First-principles data

CrOF (Pmn21)
functional: r2SCAN+U
bulk modulus: 174 GPa

La2ScAlO6 (P21/c)
functional: HSE06
computed band gap: 5.91 eV

Sr2NiGa5Si (P63/mmc)
functional: r2SCAN
computed band gap: 0.00 eV

WMoB (P4/mbm)
functional: r2SCAN
formation energy: -0.30 eV/atom

YMnInO5 (Pnma)
functional: r2SCAN+U
largest atomic moment: 2.64 μB
magnetisation: 0.37 T
lead of parallel spins over the best other order: 1 meV per magnetic atom

Ba3NiTe4 (Pmmm)
functional: r2SCAN
volume: 38.2 Å³/atom

Ti4NbAl (P21/m)
functional: r2SCAN
volume: 17.1 Å³/atom

Au2MoS4 (P-1)
functional: r2SCAN+rVV10
formation energy: -0.43 eV/atom

Y2NbO5 (P-1)
functional: r2SCAN
formation energy: -3.22 eV/atom

La2Ru2RhGe (C2/m)
functional: r2SCAN
bulk modulus: 131 GPa

Li2MnNb2O5 (R3m)
functional: HSE06
net magnetic moment: 0.00 μB/atom

ZrAs2O5 (P1)
functional: r2SCAN+rVV10
computed band gap: 3.14 eV